Calculated properties

crystal  symmetry  system  method  remark  result
amorphous indium-zinc oxide (2:1 In:Zn)  -  O atom (bonded to 2 In and 1 Zn; 3.04 Å from the defect) at an O vacancy holding two H (charge +2; as one H on metal and a hydroxyl; the missing O was bonded to 2 In and 2 Zn; nearest metals Zn at 2.2 Å, In at 2.2 Å, Zn at 2.3 Å, In at 2.6 Å and In at 2.9 Å)  r2SCAN meta-GGA  not checked against measurements; a learned potential made the glass; includes a lasting rearrangement of the glass; without the cell's charged background, about 0.2 eV higher per unit of positive charge; with the core hole its sign may differ  initial-state ΔBE(O 1s) vs. the O mean in the defect-free film -0.19 eV; O 1s binding energy shift in the initial-state approximation, relative to the same atom without the defect 0.06 eV
ferroelectric orthorhombic (Pca2_1) HfO2(111) sandwiched between short-circuited Au(111) electrodes  -  N = 6 cation planes, face-centred cubic Au strained to the film, sharp interfaces, monodomain, P measured from the cubic fluorite phase, planes counted along P  r²SCAN+rVV10  not checked against measurements; the electrode is strained by up to 7.7%; an electrode reconstructed  LDOS at E_F (cation plane 1) 0.015 per eV per cation; LDOS at E_F (cation plane 2) 0.00089 per eV per cation; LDOS at E_F (cation plane 3) 5.5e-05 per eV per cation; LDOS at E_F (cation plane 4) 8.8e-05 per eV per cation; LDOS at E_F (cation plane 5) 0.0016 per eV per cation; LDOS at E_F (cation plane 6) 0.035 per eV per cation
breaking of the Si-O bond in a cluster model of SiO2, Si(OH)2F-OSiH3, on reaction with OH⁻ in the aqueous phase  -  associative attack at 1 molar etchant, with 6 more water molecules included explicitly  ωB97M-V/SMD//B3LYP-D4  this method missed its lab check; in ωB97M-V/SMD it lies below a neighboring minimum, so is no barrier from that side  Gibbs free energy of the second transition state (H transfer) relative to the separated reactants at 25 °C 23.5 kJ/mol; Gibbs free energy change at 25 °C from the separated reactants to the third transition state (2 H transfers) 22.7 kJ/mol
4H-SiC  -  nearest-neighbor Al_Si–Be_Si pair, 4H polytype, charge -1, spin 1, on the hexagonal site of Si and the hexagonal site of Si, about C1 symmetry, nucleus: Si with 4 C at 1.86 to 1.90 Å, 1.86 Å from the atom with the most spin  PBEsol on HSE06 geometries  the ground state is unsure  atomic spin population (Voronoi partitioning) 0.010 electrons
N2H4* → 2 NH2* on Cp-precovered Rh(111) (1.9 Cp/nm²)  -  1.57 nm² of surface per periodic cell  rev-vdW-DF2  -  r‡(N–N), breaking bond 1.95 Å; transition-state imaginary-mode wavenumber with immobile slab atoms, sign dropped 280 cm-1; total net Bader charge of the adsorbed species in the TS geometry -0.10 e; ZPE difference between transition state and initial state -0.11 eV
hexagonal GaN  -  nearest-neighbor Ca_Ga–P_N pair, charge 0, C3v symmetry, local vibrational mode: the 2nd highest of 2, mainly a stretch of Ca-P, in a phonon gap  RPBE at r²SCAN's lattice  its lab check passed, but had no case like this  harmonic wavenumber ν̃ 388 cm-1
α-cristobalite SiO2(101) with 4.9 single silanols per nm²  -  band of the bend of OH bonded to Ru and Si (one mode per cell) at the reacting site after the step O-Ru(C5H5)(CO)2* + H2O → O-Ru(OH)(CO)2* + CpH (earlier: RuCpEt(CO)2 binds at O-H and loses Et as C2H6), 1.6 nm² cell  rev-vdW-DF2  such values missed their lab check in r2SCAN+rVV10; the product may have lower forms  band position (harmonic approximation) 1046 cm-1
Ta(CH3O)4(NH)* dissociation into Ta(CH3O)3(NH)* + CH3O* on the nitrogen-terminated (10-11) surface of ε-TaN  -  -  harmonic transition-state theory on RPBE//rev-vdW-DF2  the barrier may be too low, as DFT didn't follow the whole path  log10(k_f/s⁻¹) at 200 °C 13.0; log10(k_f/s⁻¹) at 300 °C 13.1; log10(k_f/s⁻¹) at 400 °C 13.1; log10(k_rev/s⁻¹) at 300 °C, per site at unit coverages 1.2
gas-phase dissociative electron attachment e⁻ + MoO2(NH2)(iPr-amd) → MoO(NH2)(iPr-amd)⁻ + O  -  iPr-amd: N,N'-diisopropylacetamidinato  PBE0-D3(BJ)//ωB97X-D3(BJ)  not checked against measurements  thermodynamic energy threshold E_thr at 0 K 5.51 eV
carbon at the Σ19 (331)[1-10] symmetric tilt grain boundary in fcc copper  -  interstitial solute, N/A = 0.9 nm⁻²  PBEsol + Landauer transport  the same calculation in r2SCAN missed its lab check on pure metals' clean boundaries; may not be converged  segregation-induced change in GB specific resistance 0.045 fΩ m²; specific resistance 0.297 fΩ m²; mean electron reflection probability 25.6 %; Landauer–Büttiker conductance per unit area 0.8611 ×10¹⁵ S/m²
beta-Si3N4  P63/m  Si on N's site next to interstitial H, on the N site with 3 Si neighbours at a mean 1.74 Å, net spin 0 μB at charge +2 and 1 μB at charge +1, in a metastable form at charge +2  HSE06 hybrid DFT  one charge is never the lowest (negative U); the pair isn't bound at some charges  total mass-weighted distortion ΔQ (+2/+1) 2.90 amu^½ Å; maximum atomic displacement between charge states +2 and +1 0.37 Å
hydroxyl-covered hexagonal La2O3(0001) bearing 10.0 OH groups per square nanometer  -  Cl atom (bonded to Hf, and to La of the surface) of intact adsorbed HfCl4, adsorption density 0.83 nm⁻²  HSE06 ΔSCF on r²SCAN+rVV10 geometries  its lab check passed, but had no case like this; one of several forms of this termination; the surface is metastable, as it has a lower form; a bond of the surface opens; a little less sure, as it converged slowly  BE(Cl 2p3/2) relative to E_vac of the surface prior to adsorption (single-line experimental calibration) 202.41 eV